{"formula": "YRhP", "sg": "P-62m", "xc": "r²SCAN", "occupied Rh d-state mismatch relative to copper [eV]": 0.43}